Calculated properties

r²SCAN+rVV10 predicts that orthorhombic C₂P₂Te₃ (Pnma, orthorhombic) has a hole effective mass (harmonic mean over directions) of 1.165 mₑ. DFT-HSE06 predicts that monoclinic tungstia (P2₁/c, monoclinic) ((010)-plane biaxial strain: +0.5%) (remark: doubtful) has a hole effective mass (harmonic mean over directions) of 1.716 mₑ. PBEsol+D3(BJ) gives I2Br (C2) (-0.5% uniaxial strain along [100]) (remark: doubtful) a hole effective mass (harmonic mean over directions) of 0.966 mₑ. rev-vdW-DF2 predicts that monoclinic Hg₃Bi₂S₂Cl₈ (C2/m, monoclinic) ((100)-plane biaxial strain: +1.6%) (remark: doubtful) has a hole effective mass (harmonic mean over directions) of 1.665 mₑ. SCAN+rVV10 predicts that rhombohedral ScBiS₃ (R3c, rhombohedral) ((0001)-plane biaxial strain: +2%, cell clamped out of plane) has a hole effective mass (harmonic mean over directions) of 1.022 mₑ. DFT-r2SCAN predicts that orthorhombic Ag₂HgGeS₂Te₂ (Aem2, orthorhombic) (remark: doubtful) has a hole effective mass (harmonic mean over directions) of 0.836 mₑ. vdW-DF-cx predicts that KTlI2 (R-3m) (at 2 GPa) has a hole effective mass (harmonic mean over directions) of 0.720 mₑ. DFT-PBEsol predicts that monoclinic Ba₂Bi₂O₅ (P2₁/c, monoclinic) (under uniaxial strain of -0.75% in the [010] direction) has a hole effective mass (harmonic mean over directions) of 1.347 mₑ, a strain energy per atom of 0.232 meV atom⁻¹ and a tension-positive uniaxial stress of -0.537 GPa. DFT-r2SCAN predicts that monoclinic CdHgZn₂Te₄ (Pm, monoclinic) ((001)-plane biaxial strain: -2.4%) has a hole effective mass (harmonic mean over directions) of 0.206 mₑ, a strain energy per atom of 9.325 meV atom⁻¹ and an avg. in-plane stress (+ = tension) of -1.919 GPa. WC predicts that Ba3Sc2Bi4 (C2/m) (-0.75% biaxial strain in the (100) plane) (remark: doubtful) has a hole effective mass (harmonic mean over directions) of 0.588 mₑ. DFT (LDA) predicts that monoclinic MgAl₂Se₂Te₂ (C2, monoclinic) (remark: doubtful) has a hole effective mass (harmonic mean over directions) of 0.901 mₑ. r²SCAN+D4 gives orthorhombic GaB₃N₄ (Imm2, orthorhombic) (P = 6 GPa) (remark: doubtful) a hole effective mass (harmonic mean over directions) of 0.738 mₑ. DFT (LDA) gives orthorhombic Cs₃TaSe₃Te (Cmc2₁, orthorhombic) a hole effective mass (harmonic mean over directions) of 1.786 mₑ. DFT-r2SCAN gives Cd3Hg2S5 (Imm2) (+1.5% biaxial strain in the (001) plane) a hole effective mass (harmonic mean over directions) of 0.249 mₑ, a strain energy per atom of 1.410 meV atom⁻¹ and an avg. in-plane stress (+ = tension) of 0.621 GPa. PBEsol+D3 gives a nanosheet of Sn₃S₄Se₂ (under an in-plane biaxial strain of +1.5%) a hole effective mass (harmonic mean over directions) of 0.420 mₑ. DFT-r2SCAN gives rhombohedral Lu6MoO12 (R-3) (remark: doubtful) a hole effective mass (harmonic mean over directions) of 2.090 mₑ. DFT-r2SCAN predicts that monoclinic Sr₄SbNBr₂ (P2₁/m, monoclinic) has a hole effective mass (harmonic mean over directions) of 0.487 mₑ. DFT (LDA) predicts that monoclinic C₁₀H₈BrSb₃O₂ (P2₁/m, monoclinic) has a hole effective mass (harmonic mean over directions) of 0.661 mₑ. MS1 predicts that rhombohedral rubidium dibromoiodate (RbIBr₂) (R3̄m, rhombohedral) (under uniaxial strain of +1.2% in the [0001] direction) (remark: doubtful) has a hole effective mass (harmonic mean over directions) of 2.435 mₑ. DFT-r2SCAN predicts that monoclinic Al₈C₂S₇O (Cm, monoclinic) ((010)-plane biaxial strain: -0.75%) has a hole effective mass (harmonic mean over directions) of 1.213 mₑ, a strain energy per atom of 0.834 meV atom⁻¹ and an avg. in-plane stress (+ = tension) of -0.899 GPa. rev-vdW-DF2 predicts that BiFeO3 (P4mm) (+1.5% uniaxial strain along [100]) (remark: doubtful) has a hole effective mass (harmonic mean over directions) of 1.106 mₑ. TASK gives hexagonal BaCaNH (P6₃mc, hexagonal) (under uniaxial strain of +1.2% in the [0001] direction) (remark: doubtful) a hole effective mass (harmonic mean over directions) of 2.018 mₑ. DFT-r2SCAN gives K2AgBr7 (I4/mmm) (remark: doubtful) a hole effective mass (harmonic mean over directions) of 0.356 mₑ. DFT-PBEsol gives tetragonal MgPb₂ZnTe₄ (I4̄, tetragonal) a hole effective mass (harmonic mean over directions) of 0.617 mₑ. DFT-PBEsol predicts that monoclinic Rb₂LaBiS₄ (P2/m, monoclinic) has a hole effective mass (harmonic mean over directions) of 0.642 mₑ. SCAN gives rock-salt CdS (Fm-3m) (remark: doubtful) a hole effective mass (harmonic mean over directions) of 0.414 mₑ. When CdS (wurtzite, zincblende) is measured, the hole mass is 0.8 m_e (300 K). DFT-PBEsol predicts that cubic Rb₂MgCdF₆ (Fm3̄m, cubic) ((001)-plane biaxial strain: +2%, cell clamped out of plane) (remark: doubtful: two programs disagree under PBEsol) has a hole effective mass (harmonic mean over directions) of 2.775 mₑ. r²SCAN+rVV10 predicts that monoclinic C₇H₃F₂As (P2₁/m, monoclinic) (P = 4 GPa) has a hole effective mass (harmonic mean over directions) of 1.933 mₑ. mBJ predicts that tetragonal YScGa₂N₄ (I4̄m2, tetragonal) has a hole effective mass (harmonic mean over directions) of 0.619 mₑ and a median energy of optical transitions of 6.468 eV. TASK predicts that monoclinic indium(II) selenide (InSe) (C2/m, monoclinic) ((100)-plane biaxial strain: -1.5%) has a hole effective mass (harmonic mean over directions) of 0.373 mₑ. Experimentally, unstrained InSe (hexagonal) has a hole mass of 0.5 m_e (in the basal plane). mBJ predicts that CdPb5S2Se4 (P1) (remark: doubtful) has a hole effective mass (harmonic mean over directions) of 0.200 mₑ. DFT-r2SCAN predicts that tetragonal GeIn₂Te₄ (I4̄, tetragonal) has a hole effective mass (harmonic mean over directions) of 0.600 mₑ.